r²SCAN+rVV10 predicts that monoclinic FeTa2Te6 in C2/m (no spin) has a formation energy of -0.2 eV per atom.